r²SCAN gives YUPu₂N₄ in P2/m, monoclinic a net moment of 1.29 μB per atom.
r²SCAN gives Ti₂VFe in P4/mmm, tetragonal a net moment of 0.00 μB per atom.
r2SCAN+rVV10 predicts that Ba3TiSb3 in Cmce has a net moment of 0.00 μB per atom.
r²SCAN predicts that Li₆PuO₆ in R-3m, rhombohedral has a net moment of 0.00 μB per atom.
r2SCAN+U predicts that Na2CaFeCl6 in P1 has a net moment of 0.40 μB per atom.
r²SCAN predicts that Sc₃Hf in Imm2, orthorhombic has a net moment of 0.33 μB per atom.
r2SCAN+rVV10 predicts that C7H10CuO10 in P-1 has a net moment of 0.04 μB per atom.
r2SCAN+rVV10 predicts that BiCu₂Br₆ in C2/m, monoclinic has a net moment of 0.11 μB per atom.
r2SCAN+U predicts that Ba4Mn3O10 in Cmce has a net moment of 0.00 μB per atom.
r²SCAN gives Y₂NiRu in Fm-3m, cubic a net moment of 0.09 μB per atom.
r2SCAN+U predicts that AgCuO2 in P63/mmc has a net moment of 0.00 μB per atom.
r²SCAN predicts that Mg5NpN5 in C2/m has a net moment of 0.00 μB per atom.
r²SCAN predicts that CaTi₂S₄ in C2/m, monoclinic has a net moment of 0.29 μB per atom.
r²SCAN gives Rb₈Tl₁₁ in R-3c, rhombohedral a net moment of 0.04 μB per atom.
r2SCAN+U gives KAcCoO₄ in P2₁/m, monoclinic a net moment of 0.00 μB per atom.
r2SCAN+U gives EuMn₂O₅ in Pbam, orthorhombic a net moment of 1.62 μB per atom.